When monoclinic As2 Ge1 Mg2 P2 Pb1 in C2 is calculated with HSE06 hybrid DFT (remark: doubtful: it includes the strain energy of another functional's geometry), the mixing enthalpy with respect to I212121 MgGePAs and I212121 MgPbPAs is 3.703 meV per atom.